Simulation summary

Within rev-vdW-DF2//r2SCAN+rVV10, the ligand transfer F* + Ga(CH3)3 → CH3* + GaF(CH3)2, which hands CH3 to a top Al atom (originally bonded to 4 F and 2 O) on amorphous AlOF (1.39 nm² cell) (remark: not checked against measurements; one site of one small amorphous model; the ligand ends on another atom; the starting site has a lower form) is found to have a reaction energy from the separated reactants to the separated products of 0.83 eV and an E_des of the gaseous product of 0.88 eV.
low quartz SiO₂(0001) with 9.7 F per square nanometre plus 1.4 adsorbed HF per square nanometre (1.44 nm^2 surface supercell) was studied in r2SCAN+rVV10 (remark: a rebuilt layer, which a real surface needn't reach), where its mean QTAIM (Bader) atomic charge in the starting surface, surface Si subsequently bonded to 1 added F equals 3.37 e, its Q_Bader (mean, after modification) of surface Si bonded to 1 added F equals 3.38 e, its ⟨d(Si–O)⟩ of the intact back bonds before modification for surface Si bonded to 1 of the added F atoms equals 1.610 Å and its final mean length of surviving Si–O back bonds at surface Si coordinated by 1 added F equals 1.603 Å.